MgCd2SSe2 (No. 156), (11-20) slab, thickness t = 7.8 Å by HISS+SOC => theoretical band gap 2.74 eV
BaSrBiAt (No. 160), (11-20) slab, thickness t = 7.5 Å by DFT (r2SCAN) => theoretical band gap 0.68 eV
RbKCu2H4 (rubidium potassium copper hydride) (No. 216) by DD-r²SCANH (remark: doubtful: the cell's symmetry or starting geometry may have kept it from a lower structure) => theoretical band gap 3.94 eV
In2AlSb3 (indium aluminum antimonide) (No. 8) by hybrid DFT (HSE06) => theoretical band gap 0.00 eV